Computed values

Task: estimate the DFT-PBEsol result for atomic N_ads on the (111) face of cubic Cu (#225) (unreconstructed (332) vicinal face with 11.7 Å terraces, close-packed B ledges (triangular microfacets) decorated with one nitrogen atom per 7.6 Å, each in an fcc hollow and attached to 2 edge-row and 1 terrace Cu) (remark: not checked against measurements).
Answer: E − E(most stable terrace site) -0.27 eV

Q: What does DFT-PBEsol give for atomic N_ads on the (110) face of cubic Mo (#229) ((5 4 -1) vicinal without reconstruction, 11.5 Å wide terraces separated by steps running along [1-11], step-bound N with bonds to 2 edge Mo and 1 terrace Mo, N–N spacing 8.1 Å along the step) (remark: not checked against measurements)?
A: The E − E(most stable terrace site) is 0.12 eV.

Q: What does DFT-PBEsol give for atomic Cl_ads on the (111) face of cubic Ag (#225) (step-bound Cl* with 2 Ag of the edge row in its first shell, 1 Cl* per 8.6 Å of close-packed B step (triangular microfacet), unreconstructed vicinal (332), 13.2 Å terraces) (remark: not checked against measurements)?
A: The E − E(most stable terrace site) is -0.16 eV.

Task: estimate the DFT-PBEsol result for atomic N_ads on the (0001) face of hexagonal Ru (#194) (close-packed A step with fourfold microfacet, stepped (01-19) without reconstruction (A and B steps alternate, average terrace width 10.5 Å), N* in an hcp hollow at the step, bonded to 2 Ru_edge and 1 Ru_terrace, 8.1 Å of step per N*) (remark: not checked against measurements).
Answer: E − E(most stable terrace site) -0.05 eV